Ba3ZrCr2O9 (space group P-3m1), neutral Cr vacancy, 30-atom cell by DFT (PBEsol) -> density of states N(E) averaged over approximately EF ± 0.4 eV 0.296 states/eV per atom, spin polarization near the Fermi level 58.21 %, net spin magnetisation per cell 2 Bohr magnetons, max. atomic spin moment ms 0.976 Bohr magnetons